Simulation summary

Nb2WCo9 (#123)
functional: r2SCAN
net magnetic moment: 0.4 μB per atom

ordered YGe0.5Si0.5 (#11)
functional: r2SCAN
elastic constant (C46): 19.0 GPa

TaNbNi (Fddd)
functional: r2SCAN
colour CIELAB (L*): 81
colour CIELAB (a*): 0.00
colour CIELAB (b*): 2
colour CIELAB (C*): 2

CaNi2Ga2 (I4/mmm)
functional: r2SCAN
formation energy: -0.4 eV per atom

C22H20Mn2N4O12P2 (#2)
functional: r2SCAN+rVV10
elastic constant (C11): 32.5 GPa
elastic constant (C12): 21.6 GPa
elastic constant (C13): 9.7 GPa
elastic constant (C22): 44.6 GPa
elastic constant (C23): 11.3 GPa
elastic constant (C33): 43.7 GPa

NaV3O7 (#5)
functional: r2SCAN+U
effective density of valence states at 300 K: 1.8e+20 per cm³
distance to the next valence band of its spin: 0.01 eV
distance to the valence top of the other spin: 2.08 eV

Mg2PdGa2 (#12)
functional: r2SCAN
wavelength (dip in reflectance): 470 nm
reflectance (dip in reflectance): 57 %

Zr2Ta3Mo (#166)
functional: r2SCAN
unscreened plasma energy of free electrons: 3.73 eV
least unscreened plasma energy over polarisations: 3.61 eV
lowest plasmon: 19.07 eV
sunlight absorbed by an opaque piece: 38 %
daylight through a 10 nm film: 14 %
width of hyperbolic range: 0.00 eV

Sr2AgIrO6 (P-1)
functional: r2SCAN
formation energy: -1.7 eV per atom

CuCd2(PO4)2 (#2)
functional: r2SCAN shifted to the HSE06 gap
refractive index at 589 nm (at 23° from c): 1.67
refractive index at 589 nm (at 30° from b): 1.75
refractive index at 589 nm (at 48° from a): 1.78

Cs3Sr2PbBr9 (#164)
functional: HSE06
computed least direct gap: 4.94 eV
computed band gap with spin-orbit coupling: 4.13 eV
computed least direct gap with spin-orbit coupling: 4.20 eV

CaBiO3 (#14)
functional: r2SCAN
electron mass (at 14° from the normal to the bc plane): 0.42 m_e
electron mass (along b): 0.60 m_e
electron mass (at 14° from c): 1.3 m_e

Sc6Mg5Al (Cmmm)
functional: r2SCAN
permittivity at 633 nm (ε1): -4.8
permittivity at 633 nm (ε2): 19

Y3RhPt2Al2Sn (#38)
functional: r2SCAN
plasma frequency: 3.72 eV
rms Fermi velocity: 3.65 ×10⁵ m/s
resistivity times mean free path: 15.0 ×10⁻¹⁶ Ω m²
lowest plasma frequency: 2.79 eV
highest plasma frequency: 4.75 eV
resistivity times mean free path along best axis: 9.72 ×10⁻¹⁶ Ω m²

SrPd2B2C (I4/mmm)
functional: r2SCAN
mean Bader basin volume (Sr): 16.2 Å³
mean Bader basin volume (Pd): 17.5 Å³
mean Bader basin volume (B): 6.1 Å³
mean Bader basin volume (C): 17.0 Å³

KBa2AcF8 (#119)
functional: r2SCAN + spin-orbit coupling
valence spin splitting: 8 meV
valence spin splitting coefficient α: 0.06 eV Å
conduction spin splitting: 0.00 meV